DFT results

crystal & method & remark & energy change on exchange with a surface atom [eV] \\
\hline
a single Co adatom on Nb(100) & r2SCAN+rVV10 & - & 0.741 \\
single Nb adatom on the Al(111) surface & r2SCAN+rVV10 & functionals disagree on its spin & -2.696 \\
a single Ti adatom on Au(111) under 1.5% of biaxial compression & r2SCAN+rVV10 & the adatom is metastable, as it's lower once it enters or rearranges the surface & -1.594 \\
a single Os adatom on Cu(110) & r2SCAN+rVV10 & the adatom is metastable, as it's lower once it enters or rearranges the surface & -0.546 \\